Computed values

Formula; Method; Resistance-area product [fΩ m²]
Σ17(410) boundary in copper whose small-volume substitutional site is occupied by carbon; LDA (SIESTA, unrelaxed, minimal basis); 0.3742
Σ5(310) grain boundary of Mo doped interstitially with S at site 1; LDA (CP2K, on a learned potential's structure); 1.300